{"compound": "surface reaction Mo(NH)F4(ads) → MoNF4(ads) + H(ads) on the Mo/N-terminated (001) plane of β-Mo2N", "method": "harmonic transition-state theory on optB88-vdW//rev-vdW-DF2", "remark": "the same calculation in rev-vdW-DF2 missed its lab check on barriers", "log10 of the forward rate coefficient in s⁻¹ at 200 °C": 0.5, "log10 of the forward rate coefficient in s⁻¹ at 300 °C": 2.8, "log10 of the forward rate coefficient in s⁻¹ at 400 °C": 4.4, "log10(k_rev/s⁻¹) at 300 °C, per site at unit coverages": 2.8}
{"compound": "BN* → B* + N* on Mo(321)", "method": "harmonic transition-state theory on r2SCAN+rVV10//rev-vdW-DF2", "remark": "the same calculation in rev-vdW-DF2 missed its lab check on barriers", "log10 of the forward rate coefficient in s⁻¹ at 200 °C": -3.7, "log10 of the forward rate coefficient in s⁻¹ at 300 °C": -0.7, "log10 of the forward rate coefficient in s⁻¹ at 400 °C": 1.4, "log10(k_rev/s⁻¹) at 300 °C, per site at unit coverages": 4.5}
{"compound": "amidinate ligand loss Al(Me-amd)I2* → AlI2* + Me-amd* on mixed Al/Co-terminated CoAl(110)", "system": "Me-amd: N,N'-dimethylacetamidinate", "method": "harmonic transition-state theory on optB88-vdW//rev-vdW-DF2", "remark": "the same calculation in rev-vdW-DF2 missed its lab check on barriers; an adsorbate has partly split; close to its periodic image, so may depend on the cell's size; only an estimate, as no saddle converged; further bonds break past the saddle", "log10 of the forward rate coefficient in s⁻¹ at 200 °C": -17.1, "log10 of the forward rate coefficient in s⁻¹ at 300 °C": -12.2, "log10 of the forward rate coefficient in s⁻¹ at 400 °C": -8.8}
{"compound": "the reaction Ti(CH2)(CH3)Cp2* → Ti(CH3)Cp2* + CH2* on Al-terminated Al3Ti(110)", "method": "harmonic transition-state theory on r2SCAN+rVV10//rev-vdW-DF2", "remark": "the same calculation in rev-vdW-DF2 missed its lab check on barriers; may include the slab's own magnetism; no saddle was found on the path", "log10 of the forward rate coefficient in s⁻¹ at 200 °C": 9.9, "log10 of the forward rate coefficient in s⁻¹ at 300 °C": 10.9, "log10 of the forward rate coefficient in s⁻¹ at 400 °C": 11.6, "log10(k_rev/s⁻¹) at 300 °C, per site at unit coverages": 11.5}
{"compound": "reaction Ru(CH3)Cp(CO)2* + H* → RuCp(CO)2* + CH4* on Ru(0001)", "method": "harmonic transition-state theory on optB88-vdW//rev-vdW-DF2", "remark": "the same calculation in rev-vdW-DF2 missed its lab check on barriers; the path may rise further; only an estimate, as no saddle converged", "log10 k_fwd (s⁻¹ per site, unit coverages) at 200 °C": 0.7, "log10 k_fwd (s⁻¹ per site, unit coverages) at 300 °C": 2.9, "log10 k_fwd (s⁻¹ per site, unit coverages) at 400 °C": 4.5, "log10(k_rev/s⁻¹) at 300 °C, per site at unit coverages": -6.8}
{"compound": "SiHCl2(ads) → SiCl2(ads) + H(ads) on Ni-terminated δ-Ni2Si(100) (axes b < a < c)", "method": "harmonic transition-state theory on rev-vdW-DF2", "remark": "this method missed its lab check on barriers", "log10 of the forward rate coefficient in s⁻¹ at 200 °C": 11.1, "log10 of the forward rate coefficient in s⁻¹ at 300 °C": 11.5, "log10 of the forward rate coefficient in s⁻¹ at 400 °C": 11.8, "log10(k_rev/s⁻¹) at 300 °C, per site at unit coverages": 12.6}
{"compound": "Ti(CH3)Cl3* + H* → TiCl3* + CH4* on γ-TiAl(110) (Al termination)", "method": "harmonic transition-state theory on r2SCAN+rVV10//rev-vdW-DF2", "remark": "the same calculation in rev-vdW-DF2 missed its lab check on barriers; a much lower path may exist; the slab's lower magnetic state isn't used", "log10 k_fwd (s⁻¹ per site, unit coverages) at 200 °C": -2.9, "log10 k_fwd (s⁻¹ per site, unit coverages) at 300 °C": 0.0, "log10 k_fwd (s⁻¹ per site, unit coverages) at 400 °C": 2.0}
{"compound": "CH2N(ads) → CH2(ads) + N(ads) on Al-terminated RuAl(100)", "method": "harmonic transition-state theory on RPBE//rev-vdW-DF2", "log10 of the forward rate coefficient in s⁻¹ at 200 °C": -6.7, "log10 of the forward rate coefficient in s⁻¹ at 300 °C": -3.3, "log10 of the forward rate coefficient in s⁻¹ at 400 °C": -0.9, "log10(k_rev/s⁻¹) at 300 °C, per site at unit coverages": -1.3}
{"compound": "Langmuir–Hinshelwood step Al(CH3)3* + RhCl(CO)2* → Al(CH3)3Cl* + Rh(CO)2* on Rh(111)", "method": "harmonic transition-state theory on RPBE//rev-vdW-DF2", "remark": "only an estimate, as no saddle converged", "log10 k_fwd (s⁻¹ per site, unit coverages) at 200 °C": 1.4, "log10 k_fwd (s⁻¹ per site, unit coverages) at 300 °C": 3.0, "log10 k_fwd (s⁻¹ per site, unit coverages) at 400 °C": 4.2}
{"compound": "cyclo[CH(SiI3)CHCHCHCH]_ads → cyclo[CH(SiI2)CHCHCHCH]_ads + I_ads at the Ni/Si-terminated NiSi(111) surface", "method": "harmonic transition-state theory on rev-vdW-DF2", "remark": "this method missed its lab check on barriers", "log10 of the forward rate coefficient in s⁻¹ at 200 °C": 9.1, "log10 of the forward rate coefficient in s⁻¹ at 300 °C": 9.7, "log10 of the forward rate coefficient in s⁻¹ at 400 °C": 10.1, "log10(k_rev/s⁻¹) at 300 °C, per site at unit coverages": -3.7, "log10 of the reactive sticking probability at 300 °C": 0.0}
{"compound": "Al–ligand bond cleavage on Al-terminated Al3Ta(110) (Al(CH3CH(CH2)CH3)Br* → AlBr* + CH3CH(CH2)CH3*)", "method": "harmonic transition-state theory on optB88-vdW//rev-vdW-DF2", "remark": "the same calculation in rev-vdW-DF2 missed its lab check on barriers", "log10 of the forward rate coefficient in s⁻¹ at 200 °C": 0.6, "log10 of the forward rate coefficient in s⁻¹ at 300 °C": 2.7, "log10 of the forward rate coefficient in s⁻¹ at 400 °C": 4.2}
{"compound": "cyclo[C(CH2CH3)(O)CHCHCHCH]* + O* → cyclo[C(CH2CH3)(O)CHCCHCH]* + OH* on Ir(211)", "method": "harmonic transition-state theory on optB88-vdW//rev-vdW-DF2", "remark": "the same calculation in rev-vdW-DF2 missed its lab check on barriers", "log10 k_fwd (s⁻¹ per site, unit coverages) at 200 °C": -8.4, "log10 k_fwd (s⁻¹ per site, unit coverages) at 300 °C": -4.7, "log10 k_fwd (s⁻¹ per site, unit coverages) at 400 °C": -2.1, "log10(k_rev/s⁻¹) at 300 °C, per site at unit coverages": 1.4}